- ordered Sn0.25Ge0.75O in Pm, No. 6: r2SCAN+rVV10 enthalpy of formation -1.23 eV atom⁻¹
- Cd2SnGeAs4 in I-42m, No. 121: PBEsol enthalpy of formation -0.03 eV atom⁻¹
- Rb2PdS2 in Immm, No. 71, uniaxial strain ∥ [100]: -0.5%: PBEsol total energy per atom referenced to zero strain 0.183 meV/atom, σ_uniaxial (tensile > 0) -0.457 GPa
- ZrReS2Te2 in P3m1: SCAN+rVV10 D(E) averaged from about 0.2 eV below to about 0.2 eV above EF 0.489 states/eV per atom
- CsAgAsCl6 in C2, No. 5, uniaxial strain ∥ [001]: +0.5%: r2SCAN (remark: without LO-TO splitting) highest-frequency Γ mode without LO–TO splitting 301 cm⁻¹
- Cu2CdSiSe2Te2 in Fmm2: MS2 calculated band gap 0.46 eV
- LiAgMoO4 in I-4, No. 82: BEEF-vdW average electron effective mass 1.00 m_0
- LaCuGe2 in R-3m: PBEsol D(E) averaged from about 0.2 eV below to about 0.2 eV above EF 0.292 states/eV per atom, average vF 4.640 10⁵ m/s, G_Hill 30.12 GPa, E_VRH 81.34 GPa, c11 144.1 GPa, c12 69.55 GPa
- BiPTe2I2 in Pm, No. 6: LDA (remark: without LO-TO splitting) highest-frequency Γ mode without LO–TO splitting 272 cm⁻¹
- SrPb2Bi in P4/mmm, No. 123, (110) in-plane biaxial strain of +1.6%, no out-of-plane cell relaxation: r2SCAN average vF 6.350 10⁵ m/s, total energy per atom referenced to zero strain 4.622 meV/atom, ⟨σ∥⟩ (tension positive) 1.383 GPa
- LaCuAl3 in Fmm2, No. 42: PBEsol volume per atom 19.2 Å3/atom
- Nb2WVC4 in P3m1, No. 156: PET-OMat-S (machine-learned potential) volume per atom 10.8 Å3/atom